DFT results

With vdW-DF-cx, we obtain for a freestanding sheet of 2H-WSSe [P63mc] (thickness 1 layer) an E_form of -0.68 eV per atom.
With rev-vdW-DF2, we obtain for a neutral Mo-on-Se antisite (site 2 of 2) in Mo2S2TeSe [P3m1] (36-atom cell) a mean outward NN displacement Δr around the defect of -0.117 Å and a maximum host-atom displacement of 0.119 Å.
With PBEsol, we obtain for the tetragonal WVTaSi6 (110) surface [I4mm] (4.5 Å slab) an electronic density of states near the Fermi level (within about 0.2 eV) of 0.663 states/eV per atom.
Calculations on the point defect Co(Si)× (next to 3 Co, 1 Ni and 6 Si) in monoclinic NiCoSi4 [C2/m] (36 atoms per supercell) with PBE yield a mean outward NN displacement Δr around the defect of -0.011 Å and a maximum host-atom displacement of 0.070 Å.
Calculations on Li4Br3Cl [Pm-3m] with PBE yield a V/N of 20.2 Å³/atom.
Calculations on rhombohedral C4Si [R-3m] with PBEsol yield a lattice parameter a of 2.758 Å, a cell parameter along the c axis of 34.27 Å, a ρ of 3.360 g/cm^3, an avg. NN distance rNN of 1.605 Å and a smallest interatomic separation of 1.531 Å.
With PBEsol, we obtain for the B1 magnesium sulfide (001) surface (12.9 Å slab) an ionization potential of 5.50 eV.
Calculations on the (101) surface plane of tetragonal bismuth oxytelluride (Bi2O2Te) [I4/mmm] (7.7 Å slab) with PBE yield a surface energy of 0.37 J/m2.